HISS gives the (100) face of In$_{5}$N$_{2}$P$_{2}$Sb [I$\bar{4}$m2] (7.8 Å thin film) (remark: doubtful: it includes the strain energy of another functional's geometry) a surface energy σ of 0.54 J/m^2.

r2SCAN gives the (100) surface of Pb2SSe [Pmn21] (4.3 Å film) a surface energy σ of 0.21 J/m^2.

SCAN+rVV10 predicts that the (010) face of magnesium telluride (MgTe) [Pmmn] (14.0 Å thin film) (remark: doubtful: it includes the strain energy of another functional's geometry) has a surface energy σ of 0.33 J/m^2.

BEEF-vdW gives the (100) face of BiLaO$_{3}$ [Pnma] (12.9 Å thin film) (remark: doubtful: it includes the strain energy of another functional's geometry) a surface energy σ of 0.72 J/m^2.

r2SCAN gives the (10$\bar{1}$0) face of MgPt$_{2}$Si$_{2}$Sr [P$\bar{3}$m1] (11.0 Å thin film) a surface energy σ of 1.49 J/m^2.

r2SCAN predicts that the (110) face of SnTe$_{4}$Zr [Imma] (14.0 Å thin film) has a surface energy σ of 0.20 J/m^2.

PET-OMAD-S (machine-learned potential) predicts that the (100) surface of Ba2CdP2 [Cmc21] (6.7 Å film) has a surface energy σ of 0.82 J/m^2.

PBEsol+D3(BJ) gives the (11$\bar{2}$0) face of BeTe$_{2}$Zn [P3m1] (10.3 Å thin film) (remark: doubtful: it includes the strain energy of another functional's geometry) a surface energy σ of 0.58 J/m^2.